Calculated properties

When an O atom (bonded to H and C, and to Zn of the surface; donating an H bond to O) of intact adsorbed MeOH on clean surface of InGaZnO₄ in the amorphous phase (at a coverage of 0.86/nm²) is calculated with PBEsol ΔSCF on r2SCAN+rVV10 geometries (remark: not checked against measurements; one small patch, and a learned potential made the glass), the shift in oxygen 1s binding energy from that of oxygen bonded to hydrogen and carbon in methanol vapour is -0.13 eV.